Simulation summary

hybrid DFT (HSE06) run on Al4PAsSb2 in R3m, [1-100]–[11-20] shear strain: +1.2% finished: calculated band gap Eg = 1.13 eV